First-principles data

formula; space group; case; functional; remark; result
C₁₇H₁₅NO₄; P1; under biaxial strain of -1% in the (001) plane; B3LYP; -; calculated energy gap 3.69 eV
Fe₃Pt₈; C2/m; -; SevenNet-l3i5 (machine-learned potential); -; "Voigt–Reuss–Hill shear modulus 51.20 GPa; Hill-averaged Young's modulus 142.2 GPa; VRH Poisson's ratio 0.389; longitudinal sound velocity v_l (polycrystalline) 3.965 km s⁻¹; transverse acoustic velocity v_T in polycrystalline form 1.691 km s⁻¹; θ_D from elastic constants 233.0 K"
Sr₂PtCoSi₂; P-4m2; -; optB88-vdW; doubtful: it relaxed to a cell whose proportions differ from the given one's by over 8%; lowest zone-center optical phonon frequency (negative if imaginary) 100.2 cm^-1
Ga₂S₂Te; I4₁md; -; AM05; -; calculated direct gap E_g,dir 2.237 eV